Computed values

HfZrO4 (Pc), La on Zr's site next to interstitial H, polar orthorhombic phase, Hf and Zr in alternate (001) planes, charge -1, spin 1/2, about C1 symmetry, nucleus: Zr with 7 O at 2.08 to 2.21 Å, 3.29 Å from the atom with the most spin | DD-PBE0 on HSE06 geometries (remark: hardly checked against measurements for such a metal; this charge is never the stable one; the orbital term is left out, and may be large; the isotropic part lacks core polarization) | axial ⁹¹Zr hyperfine coupling b (A∥ = a + 2b): -4.12 MHz
monoclinic ZrO2 (P21/c), Ba on Zr's site, charge -1, spin 1/2, about C1 symmetry, nucleus: Zr with 7 O at 1.99 to 2.36 Å, 2.29 Å from the atom with the most spin | r2SCAN on HSE06 geometries (remark: this charge is never the stable one; the isotropic part lacks core polarization; in a test radical the isotropic part was over 25% off the all-electron value) | axial ⁹¹Zr hyperfine coupling b (A∥ = a + 2b): -0.40 MHz